With HSE06-D3(BJ)//r²SCAN+rVV10 with a CCSD(T) cluster correction, we obtain for the reaction O-H* + SiHCl3 → O-SiCl3* + H2 (first ligand exchange) on OH-covered a-SiO2 with 4.1 OH sites per nm² (1.45 nm² supercell) (remark: r2SCAN+rVV10 missed its lab check on barriers; one patch of a glass that a learned potential made) an energy barrier relative to the adsorbed reactants of 1.49 eV, an E(TS) − E(separated reactants) of 0.76 eV, a reverse energy barrier from the product state before desorption of 2.00 eV and an overall Ea (max. rise from any state to a later state, incl. desorption) of 1.49 eV. Calculations on the etch step (*Si)2SiCl2 → the surface without it + SiCl2(g) (SiCl2 leaving; once the site has reacted with 1 HCl) on Si(100)-(2×1), with one Cl on each dimer atom (1.18 nm² cell) with r²SCAN+rVV10 (remark: this method missed its lab check on barriers; includes the strain of a crowded layer) yield an Ea of 2.36 eV, a transition-state energy relative to the adsorbed products of 0.08 eV and an overall activation barrier including product desorption (maximum energy increase from any state to a subsequent one) of 2.86 eV.